Calculated properties

## hydroxyl-terminated α-Al2O3(0001) (15.3 μ-OH/nm²), band of the O-H stretch of OH bonded to two Al (the higher in wavenumber of 2 such; 2 modes per cell) at the reacting site before the step O-H* + Ru(EtCp)2 → O-Ru(EtCp)* + EtCpH, supercell cross-section 1.4 nm²
r2SCAN+rVV10 results
remark: such values missed their lab check in r2SCAN+rVV10
ω_harm (intensity-weighted mean): 3865 cm⁻¹
anharmonicity-corrected wavenumber (Morse model): 3678 cm⁻¹
harmonic band position after H → D exchange: 2813 cm⁻¹

## α-cristobalite SiO2(101) slab bearing 4.9 single silanols (≡Si-OH) per square nanometer of surface, band of the bend of OH bonded to Si (mixed with the Si-O stretch of OH bonded to Si; motion of the slab's own bonds; 3 modes per cell) at the reacting site before the step O-H* + Hf(OiPr)4 → O-Hf(OiPr)3* + iPrOH, supercell cross-section 1.6 nm²
rev-vdW-DF2 results
remark: such values missed their lab check in r2SCAN+rVV10
ω_harm (intensity-weighted mean): 977 cm⁻¹